Calculated properties

Task: estimate the MACE-MPA-0 (machine-learned potential) result for PtRu8 [I4/mmm].
Answer: modulus of rigidity (Hill average) 201.2 GPa, modulus of elasticity (Hill average) 497.0 GPa, elastic stiffness constant C11 595.0 GPa, elastic stiffness constant C12 124.7 GPa, elastic stiffness constant C13 215.7 GPa and elastic stiffness constant C33 516.1 GPa

Q: What does PET-MAD-S 1.6 (machine-learned potential) give for rock-salt YN [Fm-3m]?
A: The modulus of rigidity (Hill average) is 120.2 GPa, the modulus of elasticity (Hill average) is 284.0 GPa, the elastic stiffness constant C11 is 308.7 GPa, the elastic stiffness constant C12 is 68.93 GPa, the elastic stiffness constant C44 is 120.3 GPa and the νH is 0.182.

Task: estimate the PET-OMat-S (machine-learned potential) result for MgMnCu4Cd2 [P4/mmm].
Answer: modulus of rigidity (Hill average) 26.79 GPa, modulus of elasticity (Hill average) 72.79 GPa, elastic stiffness constant C11 149.2 GPa, elastic stiffness constant C12 25.09 GPa, elastic stiffness constant C13 81.88 GPa and elastic stiffness constant C33 95.86 GPa

Task: estimate the SevenNet-0+D3(BJ) (machine-learned potential) result for C6H18B3Cl6N3Ge3 [R3c] (using the C6H18B3Cl6N3Si3 cell parameters).
Answer: modulus of rigidity (Hill average) 7.05 GPa, modulus of elasticity (Hill average) 18.33 GPa, elastic stiffness constant C11 27.67 GPa, elastic stiffness constant C12 13.86 GPa, elastic stiffness constant C13 8.15 GPa and elastic stiffness constant C33 23.62 GPa

Task: estimate the DFT (PBEsol) result for LaMgBi2 [I4/mmm].
Answer: modulus of rigidity (Hill average) 24.63 GPa, modulus of elasticity (Hill average) 62.84 GPa, elastic stiffness constant C11 75.69 GPa, elastic stiffness constant C12 33.58 GPa, elastic stiffness constant C13 34.78 GPa and elastic stiffness constant C33 64.23 GPa

Task: estimate the PET-OMat-S (machine-learned potential) result for Ni2AuCuSn4 [P-31m].
Answer: modulus of rigidity (Hill average) 33.87 GPa, modulus of elasticity (Hill average) 90.66 GPa, maximum zone-centre phonon frequency ω_max of the modelled cell 240.0 cm⁻¹, energy relative to the P-3m1 ordering 5.646 meV atom⁻¹, νH 0.339 and polycrystalline longitudinal sound velocity 3.882 km s⁻¹

Task: estimate the DFT (PBEsol) result for CrFe4Rh [F-43m] (remark: doubtful).
Answer: modulus of rigidity (Hill average) 129.1 GPa, modulus of elasticity (Hill average) 319.3 GPa, elastic stiffness constant C11 344.9 GPa, elastic stiffness constant C12 130.6 GPa, elastic stiffness constant C44 146.3 GPa and νH 0.236

Task: estimate the MACE-MPA-0 (machine-learned potential) result for Nb2RuIrO8 [Imm2].
Answer: modulus of rigidity (Hill average) 64.32 GPa, modulus of elasticity (Hill average) 176.9 GPa, νH 0.375, polycrystalline longitudinal sound velocity 6.685 km s⁻¹, aggregate shear-wave velocity VS 2.986 km s⁻¹ and elastic-constant Debye temperature TD 442.5 K